Relaxed structures from a DFT study of the reaction Co(iPr-amd)2* → Co(CH3CH(CH2)NC(CH3)NCH(CH3)CH3)(iPr-amd)* + H* on Co/Si-terminated CoSi(100) precovered with 3.8 I per nm²

They can include metastable forms and reference structures, such as a clean host or a free molecule. Learned potentials proposed many of the starting structures, and made any amorphous part.

A slab (Co64I6Si64), relaxed in rev-vdW-DF2 with the first 64 atoms held:
134
Lattice="12.4992 0 0 0 12.4992 0 0 0 30" pbc="T T F"
Co 0 2.219 6
Co 6.25 2.219 6
Co 3.125 5.344 6
Co 9.374 5.344 6
Co 0 8.469 6
Co 6.25 8.469 6
Co 3.125 11.594 6
Co 9.374 11.594 6
Si 0.983 0 6.055
Si 7.232 0 6.055
Si 4.107 3.125 6.055
Si 10.357 3.125 6.055
Si 0.983 6.25 6.055
Si 7.232 6.25 6.055
Si 4.107 9.374 6.055
Si 10.357 9.374 6.055
Si 4.687 0.58 6.874
Si 10.937 0.58 6.874
Co 2.468 1.562 6.929
Co 8.718 1.562 6.929
Si 1.562 3.704 6.874
Si 7.812 3.704 6.874
Co 5.593 4.687 6.929
Co 11.842 4.687 6.929
Si 4.687 6.829 6.874
Si 10.937 6.829 6.874
Co 2.468 7.812 6.929
Co 8.718 7.812 6.929
Si 1.562 9.954 6.874
Si 7.812 9.954 6.874
Co 5.593 10.937 6.929
Co 11.842 10.937 6.929
Co 4.687 2.468 8.21
Co 10.937 2.468 8.21
Co 1.562 5.593 8.21
Co 7.812 5.593 8.21
Co 4.687 8.718 8.21
Co 10.937 8.718 8.21
Co 1.562 11.842 8.21
Co 7.812 11.842 8.21
Si 0.58 1.562 8.264
Si 6.829 1.562 8.264
Si 3.704 4.687 8.264
Si 9.954 4.687 8.264
Si 0.58 7.812 8.264
Si 6.829 7.812 8.264
Si 3.704 10.937 8.264
Si 9.954 10.937 8.264
Co 5.344 0 9.139
Co 11.594 0 9.139
Si 3.125 0.983 9.084
Si 9.374 0.983 9.084
Co 2.219 3.125 9.139
Co 8.469 3.125 9.139
Si 0 4.107 9.084
Si 6.25 4.107 9.084
Co 5.344 6.25 9.139
Co 11.594 6.25 9.139
Si 3.125 7.232 9.084
Si 9.374 7.232 9.084
Co 2.219 9.374 9.139
Co 8.469 9.374 9.139
Si 0 10.357 9.084
Si 6.25 10.357 9.084
Co 0.022 2.222 10.416
Co 6.266 2.219 10.425
Co 3.14 5.346 10.425
Co 9.39 5.345 10.413
Co 0.011 8.463 10.421
Co 6.261 8.463 10.414
Co 3.135 11.594 10.428
Co 9.389 11.596 10.428
Si 4.118 3.122 10.491
Si 10.364 3.118 10.487
Si 0.989 6.248 10.48
Si 7.235 6.243 10.485
Si 4.106 9.367 10.488
Si 10.355 9.369 10.48
Si 0.988 12.495 10.486
Si 7.239 12.493 10.486
Si 4.699 0.562 11.305
Si 10.947 0.56 11.305
Co 2.49 1.548 11.326
Co 8.747 1.536 11.334
Si 1.573 3.681 11.33
Si 7.833 3.685 11.319
Co 5.621 4.655 11.342
Co 11.852 4.665 11.321
Si 4.699 6.809 11.318
Si 10.938 6.8 11.322
Co 2.482 7.794 11.34
Co 8.719 7.796 11.32
Si 1.572 9.936 11.327
Si 7.817 9.929 11.327
Co 5.598 10.904 11.303
Co 11.852 10.905 11.3
Co 4.756 2.483 12.614
Co 11 2.477 12.6
Co 1.598 5.602 12.583
Co 7.862 5.616 12.595
Co 4.719 8.743 12.601
Co 10.955 8.715 12.584
Co 7.843 11.843 12.589
Co 1.588 11.867 12.607
Si 0.602 1.53 12.813
Si 6.855 1.522 12.812
Si 3.705 4.643 12.791
Si 9.955 4.645 12.795
Si 0.57 7.755 12.794
Si 6.816 7.77 12.794
Si 3.696 10.893 12.843
Si 9.964 10.884 12.855
Co 5.335 12.418 13.409
Co 11.582 12.429 13.405
Si 3.238 0.912 13.472
Si 9.486 0.905 13.535
Co 2.245 2.998 13.496
Co 8.478 3.03 13.457
Si 0.105 4.049 13.536
Si 6.386 4.055 13.546
Co 11.602 6.117 13.482
Co 5.329 6.16 13.456
Si 3.227 7.161 13.538
Si 9.458 7.165 13.539
Co 8.465 9.245 13.493
Co 2.165 9.29 13.495
Si 0.061 10.304 13.45
Si 6.32 10.306 13.506
I 8.802 2.148 15.878
I 1.407 3.35 15.887
I 5.613 5.21 15.864
I 10.762 6.452 15.873
I 2.446 8.259 15.879
I 7.566 9.662 15.866
